When gaseous POCl (name: chlorooxophosphorus) is calculated with G0W0@ωB97X-D3(BJ)//ωB97X-D3(BJ) (remark: not checked against measurements), the binding energy of occupied level 6 (counted from the highest, with levels of like energy grouped) is 26.0 eV and the binding energy of occupied level 7 (counted from the highest, with levels of like energy grouped) is 31.7 eV.